Calculated properties

NaRhS2 in R-3m, (0001) surface | r²SCAN | surface formation energy: 0.67 J m⁻²
ThCo3 in Cmcm | r²SCAN | shear modulus: 35 GPa | Young's modulus E: 96 GPa
Mg3CdS4 in P-43m | HSE | computed bandgap energy: 3.77 eV
CuFe2Mo3O12 in P-1 | r2SCAN+U | K0: 39 GPa